Task: estimate the HSE result for a (0001) film of Sc4Ir2Si (about 15 Å thick (on the ordered crystal's own axes), with Hf for the outermost Sc).
Answer: DOS near EF (about ±0.2 eV) 0.592 states/eV per atom

Q: What does r²SCAN give for the (11-20) surface of Ti2ZrMoC4 (R3m, #160) (6.2 Å thick film)?
A: The DOS near EF (about ±0.2 eV) is 0.378 states/eV per atom.